Simulation summary

Al₃Ni₂ [P3̄m1, trigonal], In diffusion via vacancies, substitutional on the Al site, paired with an Al vacancy, chemical potentials limited by the elemental phases or spontaneous vacancy formation, competing compounds neglected by PBEsol on r²SCAN geometries (remark: the same calculation in r2SCAN missed its lab check; an upper bound; diffusion in real samples may be far faster) -> activation energy of diffusion with equilibrium vacancies, Ni-rich 2.66 eV, activation energy of diffusion with equilibrium vacancies, Al-rich 3.69 eV
amorphous 5:1:3 indium-gallium-zinc oxide, O atom (bonded to 2 Ga and 2 Zn; 3.05 Å from the defect) at an O vacancy (charge 0; the missing O was bonded to 3 In and 1 Zn; nearest metals Zn at 1.7 Å, In at 2.0 Å, In at 2.2 Å, In at 2.8 Å and Zn at 3.0 Å) by DFT-r2SCAN (remark: such values missed their lab check; a learned potential made the glass; it may ionize in a larger cell) -> electric quadrupole coupling constant C_Q of the O-17 nucleus 1.84 MHz, quadrupolar asymmetry 0.49
a P vacancy with added O near the interface of Al2O3 on In-terminated InP(001), 2.0 Å into the InP from interface 1, the upper cation-terminated (001) face of InP against Al2O3 by DFT-HSE06 (remark: one site in one model; includes a wider rearrangement of the stack; not checked against measurements) -> passivation energy referenced to molecular O₂ (negative = exothermic, EF at mid-gap of InP) -2.61 eV, passivation reaction energy (negative if exothermic) from H2O, releasing H2 (Fermi level at mid-gap of InP) 0.01 eV
the gas-phase protolysis TiF4 + CH3SH → Ti(CH3S)F3 + HF by ωB97M-V//ωB97X-D3(BJ) -> Eckart transmission coefficient for the highest-energy transition state at 100 °C 1, Eckart transmission coefficient for the highest-energy transition state at 200 °C 1, Eckart transmission coefficient for the highest-energy transition state at 300 °C 1, Eckart transmission coefficient for the highest-energy transition state at 400 °C 1
amorphous In-Ga-Zn oxide (In:Ga:Zn = 1:3:2), O atom (bonded to 1 Ga and 2 Zn; 3.14 Å from the defect) at an O vacancy holding one H (charge +1; as H on metal; the missing O was bonded to 2 Ga and 1 Zn; nearest metals Ga at 1.8 Å, Zn at 2.0 Å, Ga at 2.8 Å, Zn at 3.3 Å and Ga at 3.5 Å) by DFT-r2SCAN (remark: not checked against measurements; a learned potential made the glass; includes a lasting rearrangement of the glass; without the cell's charged background, about 0.2 eV higher per unit of positive charge; with the core hole its sign may differ) -> O 1s BE shift (initial state only) vs. mean O BE of the defect-free film -0.48 eV, O 1s BE shift (initial state only, same atom, defective minus pristine) -0.10 eV
gas-phase proton-transfer reaction Ta(CH₃O)₂(OH)₃ + H₂O → Ta(CH₃O)(OH)₄ + CH₃OH by transition-state theory with Eckart tunneling on PW6B95-D3(BJ)//ωB97X-D3(BJ) (remark: the same calculation in ωB97M-V missed its lab check on rates; overstated, as the saddle lies below the reactants) -> log10 of the high-pressure-limit rate constant (cm³ molecule⁻¹ s⁻¹) at 100 °C -14.6, log10 of the high-pressure-limit rate constant (cm³ molecule⁻¹ s⁻¹) at 200 °C -14.4, log10 of the high-pressure-limit rate constant (cm³ molecule⁻¹ s⁻¹) at 300 °C -14.2, log10 of the high-pressure-limit rate constant (cm³ molecule⁻¹ s⁻¹) at 400 °C -14.0
CH₃CH(CH₃)OH* → CH₃CH(CH₃)O* + H* on Mo(110) already carrying 5.3 × 10¹⁴ I adatoms/cm², A = 1.12 nm² by harmonic transition-state theory on r²SCAN+rVV10//rev-vdW-DF2 (remark: the same calculation in rev-vdW-DF2 missed its lab check on clean surfaces' barriers; any barrier to entering the layer is left out; may be too fast, as any rise to the separated fragments isn't counted) -> log10 of the reactive sticking probability at 300 °C, assuming no blocking by the layer -0.3
HCOOH adsorbed on a free monolayer of WS2, coverage 0.72 per nm², intact by RPBE-D3//r²SCAN+rVV10 (remark: not checked against measurements) -> binding energy to the surface (negative if bound) -0.24 eV